Calculated properties

crystal & case & functional & remark & result \\
\hline
Cl-covered Ge(111) & reaction AsH3(g) + Cl* → AsH2* + HCl(g) (exchange with a surface group; the two bonds swap partners) at a surface Ge atom, 1.25 nm² cell & rev-vdW-DF2//r2SCAN+rVV10 & not checked against measurements & binding energy before reaction (negative if bound) -0.10 eV; overall reaction energy, from separated reactants to separated products -0.11 eV; reaction energy ΔE, separated reactants → adsorbed products (before desorption) -0.26 eV; E_des of the gaseous product 0.16 eV \\
clean GaP (110) & reaction Mg(C5H5)2(g) → MgC5H5* + C5H5* (dissociative adsorption; MgC5H5 goes to the Ga atom and C5H5 to the P atom) at two top atoms that surface each other across a trough (bare Ga and bare P), 1.25 nm² cell & HSE06-D3(BJ)//r2SCAN+rVV10 & not checked against measurements & binding energy before reaction (negative if bound) -1.34 eV; ΔE_rxn from the separated reactants to the product -0.70 eV \\
clean Si(001)-(2×1) surface & reaction AsH3(g) → AsH2* + H* (dissociative adsorption) at neighbouring atoms of two dimers in one row (bare Ge and bare Ge), 2.36 nm² cell & HSE06-D3(BJ)//r2SCAN+rVV10 & not checked against measurements & binding energy before reaction (negative if bound) -1.04 eV \\
α-AlF₃(011̄2) plus one AlF₃ unit & ligand transfer F* + SiCl3(CH3) → Cl* + SiFCl2(CH3), which hands Cl to the added Al atom (originally bonded to 5 F), 1.92 nm² cell & ωB97M-V//r2SCAN+rVV10 & not checked against measurements & initial-state adsorption energy E_ads (negative values indicate binding) -0.80 eV; net reaction energy including product desorption, relative to the separated reactants -0.22 eV; reaction energy before product desorption, relative to the separated reactants -1.34 eV; desorption energy (E_des) of the gas-phase product 1.12 eV \\
α-cristobalite SiO₂(101) surface with a single-silanol density of 4.9 nm⁻² & reaction O-H* + BCl3 → O-BCl2* + HCl (first ligand exchange), 1.63 nm² cell & RPBE//r2SCAN+rVV10 & not checked against measurements & binding energy before reaction (negative if bound) 0.15 eV; energy of reaction from isolated reactants to isolated products, at the best site identified -0.24 eV \\
β-Si₃N₄(0001), surface coverage 6.0 NH₂ nm⁻² and 6.0 NH nm⁻² & reaction N-H* + RuCp2 → N-Ru(C5H5)* + CpH (first ligand exchange), 1.50 nm² cell & r2SCAN+rVV10 & not checked against measurements & binding energy before reaction (negative if bound) -0.58 eV; overall reaction energy, from separated reactants to separated products 2.72 eV; energy of reaction from isolated reactants to isolated products, at the best site identified 2.04 eV; reaction energy ΔE, separated reactants → adsorbed products (before desorption) 1.42 eV; E_des of the gaseous product 1.30 eV \\
H-covered Si(110) & reaction GaCH3(g) + H* → GaH(CH3)* (insertion in a surface bond) at a surface Si atom, 1.25 nm² cell & HSE06-D3(BJ)//r2SCAN+rVV10 with a CCSD(T) cluster correction & not checked against measurements & initial-state adsorption energy ΔE_ads (negative if energetically favourable) -0.40 eV; ΔE_rxn (separated reactants → product) -1.19 eV \\
hydroxylated α-Al2O3(0001), with 15.3 bridging OH per nm² & reaction O-H* + AlMe2(OiPr) → O-AlMe(OiPr)* + CH4 (first ligand exchange), 1.37 nm² cell & r2SCAN+rVV10 & not checked against measurements & binding energy before reaction (negative if bound) -2.24 eV; overall reaction energy, from separated reactants to separated products -2.61 eV; energy of reaction from isolated reactants to isolated products, at the best site identified -3.03 eV; reaction energy ΔE, separated reactants → adsorbed products (before desorption) -2.78 eV; E_des of the gaseous product 0.16 eV \\
NiO(100) at zero adsorbate coverage & ligand transfer O* + SOCl2 → O-SOCl* + Cl*, which hands Cl to a top Ni atom (originally bonded to 5 O), 1.38 nm² cell & HSE06-D3(BJ)//r2SCAN+rVV10 & not checked against measurements; a surface atom is also pulled from its site & initial-state adsorption energy E_ads (negative values indicate binding) -2.05 eV \\
stepped 4H-SiC(0001) surface with bilayer steps, H-terminated except at the reaction site & reaction SiCl4(g) → SiCl3* + Cl* (dissociative adsorption; SiCl3 goes to the C atom and Cl to the Si atom) at an atom of a step's edge and the lower terrace's nearest (bare C and bare Si), 2.62 nm² cell & RPBE//r2SCAN+rVV10 & not checked against measurements & binding energy before reaction (negative if bound) 0.21 eV; ΔE_rxn from the separated reactants to the product -0.83 eV \\
clean Si(001)-2×1 with a single Ga atom at the nearest non-bonded equivalent surface site & reaction SiH3CH3(g) → SiH2CH3* + H* (dissociative adsorption) at the two atoms of one dimer (bare Si and bare Si), 2.36 nm² cell & HSE06-D3(BJ)//r2SCAN+rVV10 & not checked against measurements & binding energy before reaction (negative if bound) -0.62 eV; ΔE_rxn from the separated reactants to the product -2.49 eV \\
hydroxylated monoclinic HfO2(-111), with 2.3 terminal OH and 2.3 bridging OH per nm² & reaction O-H* + SiMe2(NMe2)2 → O-SiMe2(NMe2)* + HNMe2 (first ligand exchange), 1.31 nm² cell & HSE06-D3(BJ)//r2SCAN+rVV10 & not checked against measurements & binding energy before reaction (negative if bound) -1.46 eV; energy of reaction from isolated reactants to isolated products, at the best site identified -1.86 eV \\
clean Al₀.₅Ga₀.₅N (101̄0) & reaction NH3(g) → NH2* + H* (dissociative adsorption; NH2 goes to the Ga atom and H to the N atom) at two bonded surface atoms (bare Ga and bare N), 1.27 nm² cell & HSE06-D3(BJ)//r2SCAN+rVV10 & not checked against measurements; one random arrangement of the alloy; the adsorbed state is at another site & binding energy before reaction (negative if bound) -1.98 eV \\
otherwise H-covered Si(001)-2×1, with one P atom in the nearest like top site that isn't bonded to the site & reaction Si2H6(g) → SiH3* + SiH3* (dissociative adsorption) at the two atoms of one dimer (bare Si and bare Si), no H on P, 2.36 nm² cell & RPBE//r2SCAN+rVV10 & not checked against measurements & binding energy before reaction (negative if bound) 0.10 eV; ΔE_rxn from the separated reactants to the product -1.92 eV \\
fluorinated wurtzite ZnO(10-10), with 11.9 F per nm² & ligand transfer F* + AlH(CH3)2 → H* + AlF(CH3)2, which hands H to a top Zn atom (originally bonded to 4 F and 1 O), 1.34 nm² cell & rev-vdW-DF2//r2SCAN+rVV10 & not checked against measurements; the surface is metastable, as it has a lower form & initial-state adsorption energy E_ads (negative values indicate binding) -1.80 eV; net reaction energy including product desorption, relative to the separated reactants -0.88 eV; reaction energy before product desorption, relative to the separated reactants -2.45 eV; desorption energy (E_des) of the gas-phase product 1.57 eV; ΔEr between separated reactants and separated products, surface in its lowest-lying structure found -0.97 eV \\
H-terminated Si(001)-(2×1) apart from the reaction site, with one Sb atom in the nearest equivalent top-layer site not bonded to the reaction site & reaction SiHCl3(g) → SiHCl2* + Cl* (dissociative adsorption) at the two atoms of one dimer (bare Si and bare Si), no H on Sb, 2.36 nm² cell & RPBE//r2SCAN+rVV10 & not checked against measurements & binding energy before reaction (negative if bound) 0.13 eV; ΔE_rxn from the separated reactants to the product -1.52 eV \\